DFT results

According to AM05, platinum diselenide (space group #227) has a theoretical bandgap energy of 0.78 eV. Experimentally, PtSe2 (1T, P-3m1) has a band gap of 0.62 eV (film, bilayer, scanning tunneling spectroscopy).